r2SCAN+rVV10 gives amorphous C76H13Si11 at 2.675 g/cm³ (remark: a learned potential made the glass) a specific heat capacity in the harmonic approximation at 100 K of 0.132 J g⁻¹ K⁻¹, a specific heat capacity in the harmonic approximation at 150 K of 0.280 J g⁻¹ K⁻¹, a specific heat capacity in the harmonic approximation at 200 K of 0.442 J g⁻¹ K⁻¹, a specific heat capacity in the harmonic approximation at 250 K of 0.603 J g⁻¹ K⁻¹, a specific heat capacity in the harmonic approximation at 300 K of 0.755 J g⁻¹ K⁻¹ and a specific heat capacity in the harmonic approximation at 400 K of 1.02 J g⁻¹ K⁻¹.
r²SCAN predicts that amorphous Ni62Si13Zr25 (remark: a learned potential made the glass) has a specific heat capacity in the harmonic approximation at 500 K of 0.385 J g⁻¹ K⁻¹ and a specific heat capacity in the harmonic approximation at 600 K of 0.389 J g⁻¹ K⁻¹.
r²SCAN gives amorphous W68Y20Al12 (remark: a learned potential made the glass; the alloy has partly unmixed) a specific heat capacity in the harmonic approximation at 100 K of 0.119 J g⁻¹ K⁻¹, a specific heat capacity in the harmonic approximation at 150 K of 0.142 J g⁻¹ K⁻¹, a specific heat capacity in the harmonic approximation at 200 K of 0.153 J g⁻¹ K⁻¹, a specific heat capacity in the harmonic approximation at 250 K of 0.159 J g⁻¹ K⁻¹, a specific heat capacity in the harmonic approximation at 300 K of 0.163 J g⁻¹ K⁻¹ and a specific heat capacity in the harmonic approximation at 400 K of 0.166 J g⁻¹ K⁻¹.
r²SCAN predicts that amorphous B20Co42Fe38 (remark: a learned potential made the glass) has a specific heat capacity in the harmonic approximation at 100 K of 0.230 J g⁻¹ K⁻¹, a specific heat capacity in the harmonic approximation at 150 K of 0.327 J g⁻¹ K⁻¹, a specific heat capacity in the harmonic approximation at 200 K of 0.385 J g⁻¹ K⁻¹, a specific heat capacity in the harmonic approximation at 250 K of 0.422 J g⁻¹ K⁻¹, a specific heat capacity in the harmonic approximation at 300 K of 0.446 J g⁻¹ K⁻¹ and a specific heat capacity in the harmonic approximation at 400 K of 0.474 J g⁻¹ K⁻¹.